PET-OMat-S (machine-learned potential) run on tetragonal intermetallic CrPt5 in P4/mmm, -1% equibiaxial strain in (001) finished: strain energy per atom = 2.486 meV atom⁻¹, average in-plane stress (tensile positive) = -2.770 GPa
SevenNet-l3i5 (machine-learned potential) run on rhombohedral intermetallic Cu2Al5 in R-3m, -1.6% equibiaxial strain in (0001) finished: strain energy per atom = 3.341 meV atom⁻¹, average in-plane stress (tensile positive) = -2.430 GPa
MACE-MPA-0 (machine-learned potential) run on orthorhombic hafnium cobalt nickel silicide HfCoNiSi2 in Cccm, +1.2% equibiaxial strain in (001) finished: strain energy per atom = 3.906 meV atom⁻¹, average in-plane stress (tensile positive) = 3.791 GPa
MACE-MPA-0 (machine-learned potential) run on tetragonal Ti2Fe2Ir2SnAl in P-4m2, -2% strain applied along the [110] axis finished: strain energy per atom = 2.656 meV atom⁻¹, uniaxial stress (tension positive) = -3.098 GPa
rev-vdW-DF2 run on trigonal indium gallium thallium selenide InGa3Tl4Se8 in P3m1, +1% equibiaxial strain in (0001) finished: strain energy per atom = 1.124 meV atom⁻¹, average in-plane stress (tensile positive) = 0.669 GPa
SevenNet-0 (machine-learned potential) run on orthorhombic intermetallic Pd5Ni4 in Immm, uniaxially strained by +2% along [100], zero transverse strain finished: strain energy per atom = 4.473 meV atom⁻¹, uniaxial stress (tension positive) = 5.119 GPa
GGA-PBEsol run on Na2CrO4 in R-3, +1% biaxial strain in the (0001) plane finished: strain energy per atom = 0.586 meV atom⁻¹, average in-plane stress (tensile positive) = 0.615 GPa
PET-MAD-S 1.6 (machine-learned potential) run on tetragonal Ga2TeSe4 in I4/m, uniaxially strained by +2% along [001], zero transverse strain finished: strain energy per atom = 2.616 meV atom⁻¹, uniaxial stress (tension positive) = 1.554 GPa
PET-MAD-S 1.6 (machine-learned potential) run on orthorhombic Zr2Ti4GeAs2 in Amm2, +2% equibiaxial strain in (001) finished: strain energy per atom = 8.818 meV atom⁻¹, average in-plane stress (tensile positive) = 3.955 GPa
GGA-PBEsol run on orthorhombic intermetallic Co2Pt in Cmcm, uniaxially strained by -3.6% along [100], zero transverse strain finished: strain energy per atom = 20.55 meV atom⁻¹, uniaxial stress (tension positive) = -15.71 GPa
r2SCAN+D3(BJ) run on monoclinic zirconium platinum sulfide ZrPtS4 in P2/m, uniaxially strained by +1% along [001], zero transverse strain finished: strain energy per atom = 0.646 meV atom⁻¹, uniaxial stress (tension positive) = 0.997 GPa
MEAM (force field) run on monoclinic intermetallic MnFe6 in C2/m, uniaxially strained by +3% along [010], zero transverse strain (remark: not the ground state) finished: strain energy per atom = 7.651 meV atom⁻¹, uniaxial stress (tension positive) = 6.545 GPa
PET-OMAD-S (machine-learned potential) run on Pd4AuIn in C2/m, -0.8% biaxial strain in the (001) plane finished: strain energy per atom = 1.286 meV atom⁻¹, average in-plane stress (tensile positive) = -1.666 GPa
SCC-DFTB (tight binding) run on 4H-Ag in P6_3/mmc, -3% strain applied along the [0001] axis (remark: doubtful: the k-mesh, or the interpolation on it, may be too coarse) finished: strain energy per atom = 4.102 meV atom⁻¹, uniaxial stress (tension positive) = -1.788 GPa
r2SCAN+D3(BJ) run on monoclinic Ge3As2Sb in C2/m, -1.5% equibiaxial strain in (001) finished: strain energy per atom = 4.130 meV atom⁻¹, average in-plane stress (tensile positive) = -1.712 GPa
OFR2 run on hexagonal calcium rhodium germanide CaRh3Ge2 in P6/mmm, -2% strain applied along the [0001] axis finished: strain energy per atom = 6.382 meV atom⁻¹, uniaxial stress (tension positive) = -4.987 GPa
PET-OMat-S (machine-learned potential) run on beta-Sn in I41/amd, -1.2% uniaxial strain along [001] finished: strain energy per atom = 1.107 meV atom⁻¹, uniaxial stress (tension positive) = -1.084 GPa
MACE-MPA-0 (machine-learned potential) run on orthorhombic TaMoRuCo4Rh in Amm2, -1.5% strain applied along the [100] axis finished: strain energy per atom = 3.254 meV atom⁻¹, uniaxial stress (tension positive) = -5.456 GPa
PET-MAD-S 1.6 (machine-learned potential) run on rhombohedral In4GaP4Bi in R3m, -3% equibiaxial strain in (0001) finished: strain energy per atom = 17.07 meV atom⁻¹, average in-plane stress (tensile positive) = -3.446 GPa
PET-MAD-S 1.6 (machine-learned potential) run on MgZrZn in P4/nmm, +3% shear strain between [100] and [001] finished: strain energy per atom = 3.135 meV atom⁻¹, shear stress σs = 1.700 GPa
PET-OMat-S (machine-learned potential) run on orthorhombic intermetallic La4RhAg3 in Pmm2, (100)-plane biaxial strain: -2.25%, cell clamped out of plane finished: strain energy per atom = 10.71 meV atom⁻¹, average in-plane stress (tensile positive) = -2.899 GPa
EAM (force field) run on Pd20AgAu3 in I4/mmm, +0.8% uniaxial strain along [110] finished: strain energy per atom = 0.217 meV atom⁻¹, uniaxial stress (tension positive) = 0.580 GPa
PET-OMat-S (machine-learned potential) run on Rb2GeBr2I2 in I4/mmm, +1% biaxial strain in the (001) plane finished: strain energy per atom = 0.916 meV atom⁻¹, average in-plane stress (tensile positive) = 0.344 GPa
PET-OMat-S+D3(BJ) (machine-learned potential) run on chalcopyrite ZnSiP2, +1.6% equibiaxial strain in (001) finished: strain energy per atom = 4.227 meV atom⁻¹, average in-plane stress (tensile positive) = 2.174 GPa